First-principles data

GaAlB4 (Immm) was studied in MACE-MPA-0 (machine-learned potential), where its bulk modulus equals 242 GPa.
NbTl2CsS4 (I-42m) was studied in HSE06, where its lattice constant a equals 7.794 Å, its lattice constant c equals 8.531 Å, its density equals 4.888 g/cm³ and its mean distance to the nearest neighbour equals 2.652 Å.
AlCu3Pt4 (I4/mmm) ((001) in-plane biaxial strain of +1%) was studied in r2SCAN, where its strain normal to the (001) plane equals -1.739 %.
InAg2Au2 (C2/c) was studied in PET-OMat-S (machine-learned potential), where its volume equals 19 Å³/atom.
Within PBEsol, RuZr3Hf3Sb2 (P-62m) is found to have a calculated band gap of 0.0 eV.
Y4Si5Ge (C2/m) (+1% strain applied along the [001] axis) was studied in PBEsol, where its volume equals 20 Å³/atom.
Within PBEsol, cubic perovskite NiKF3 ((001) in-plane biaxial strain of +1.5%) is found to have a net magnetic moment of 0.0 μB/atom.
ZrBaO3 (I4/mcm) (+4.5% [100]/[001] shear strain) was studied in PBEsol (remark: doubtful), where its hole mass (harmonic mean over directions) equals 3.042 m_e.